DFT results

Compound; System; Functional; Remark; Result
wurtzite GaN with Nd on 25% of the cation sites; stress-free, one quasi-random Ga36Nd12N48 cell, lowest unconstrained path found for polarization reversal in 48 formula units; r²SCAN; "not checked against measurements; the saddle is unconfirmed"; ferroelectric switching barrier 66.0 meV per formula unit
tantalum interstitial in amorphous In2O3; q = +5 e, averaged over the simulation cells; HSE06 on r2SCAN geometries; "not checked against measurements; a learned potential made the glass; a saddle is unconfirmed; a lower path may be missing"; activation barrier for moving 10 Å from the ground-state site 7.37 eV
[Te(H2PO4)(OH)3] dissolved in water; "seesaw, singlet, ligand bound by 1 phosphoryl O, protonated at phosphoryl O ×2; ligand, in any protonation state: phosphate"; B3LYP-D4/C-PCM with no outer waters; -; highest harmonic vibrational frequency 3722 cm^-1
gas-phase fragmentation Mg(OH)(acac) → Mg(OH) + acac; acac: acetylacetonato; B2GP-PLYP-D3(BJ)//ωB97X-D3(BJ); not checked against measurements; BDE at 0 K 5.25 eV